Calculated properties

Y2Cu2Ga in C2/c, (010) surface, 10.8 Å film by HSE06 => work function φ 3.3 eV
YAu3Ga2 in C2/m, (100) surface, 22.9 Å film by HSE06 => work function φ 4.5 eV
Pd₃Co in No. 123, (110) surface, 7.6 Å thick by PBEsol => work function φ 5.0 eV
Sn₂InCu in No. 123, (110) surface, 11.3 Å thick by vdW-DF3-opt1 => work function φ 4.2 eV
Zn₂Cu₄Y in No. 139, (101) surface, 7.8 Å thick by r2SCAN => work function φ 4.6 eV
SrMgPd, (100) film, about 8 Å thick, with Au for the outermost Pd by PBEsol => work function φ 3.6 eV
Cu₅Pt₇ in No. 12, (010) surface, 4.0 Å thick by r2SCAN => work function φ 5.0 eV
Y3NbRu4 in P4/mmm, (110) surface, 6.9 Å film by HSE06 => work function φ 3.9 eV
TiSe, (11-20) film, about 8 Å thick, with Te for the outermost Se by PBEsol => work function φ 4.1 eV
Cu₃Ni₂Pt in No. 187, (112̄0) surface, 5.2 Å thick by r2SCAN => work function φ 4.6 eV
NbTaSi, (110) slab, film thickness ca. 9 Å, Miller indices {112} referred to the underlying tetragonal lattice by r2SCAN => work function φ 3.9 eV
Ga₂Rh₂Y, (100) slab, around 8 Å in thickness, indices relative to the ordered structure's axes, outermost Ga exchanged for Ge by OFR2 => work function φ 4.1 eV
Hf₅MgN₆ in No. 12, (010) surface, 4.7 Å thick by PBEsol => work function φ 3.6 eV
GaPdRuHf in No. 119, (100) surface, 8.4 Å thick by PBEsol => work function φ 4.2 eV
Hf₂ScN₃ in No. 164, (101̄0) surface, 5.5 Å thick by r2SCAN => work function φ 4.2 eV
VP₂S₆ in No. 146, 2D slab, 1 layer thick by r2SCAN+rVV10 => work function φ 6.2 eV
CaIrSn3 in I4mm, (100) surface, 9.5 Å film by LDA => work function φ 4.0 eV
CoPdNi2 in P3m1, (11-20) surface, 3.9 Å film by PBEsol => work function φ 4.7 eV
Pt8Te in I4/mmm, (001) surface, 4.0 Å film by PBEsol => work function φ 5.4 eV
Ta3NbMo2 in P4/mmm, (110) surface, 6.8 Å film by SG4 => work function φ 4.6 eV
Au₄Ti in No. 87, (101) surface, 10.1 Å thick by HSE06 => work function φ 5.0 eV
Ag₂Pt, (101̄1) slab, ~11 Å thick ({511} of the parent cubic lattice), outermost Ag replaced by Au by r2SCAN => work function φ 5.1 eV
Fe₅Si in No. 164, (101̄0) surface, 13.6 Å thick by LDA => work function φ 4.2 eV
NiPt₂Fe₃ in No. 12, (100) surface, 12.8 Å thick by HSE06 => work function φ 4.8 eV
CuPdLa₂O₆, (112̄0) slab, ~8 Å thick by MGGAC (remark: doubtful) => work function φ 5.8 eV
Ga₂PdPtZr₂ in No. 187, (112̄0) surface, 8.9 Å thick by HSE06 => work function φ 4.5 eV
Zr₅HfN₅ in No. 12, (100) surface, 9.6 Å thick by HSE06 => work function φ 2.9 eV
CaPdBN in P4/nmm, (100) surface, 16.8 Å film by PBEsol => work function φ 3.3 eV
IrHf₄As in No. 124, (101) surface, 6.3 Å thick by r2SCAN+rVV10 (remark: doubtful: the differences between the cells may be largely numerical noise or rounding) => work function φ 3.9 eV
Ag₂Au₅ in No. 15, (100) surface, 12.8 Å thick by HSE06 => work function φ 4.8 eV
ReMoTiS₆, neutral antisite Mo on the S sublattice (next to 1 Re and 2 Ti) in a sheet, 27-site supercell by PBEsol (remark: doubtful) => work function φ 4.9 eV
LaTiGe in P4/nmm, (100) surface, 6.2 Å film by r2SCAN (remark: doubtful) => work function φ 3.3 eV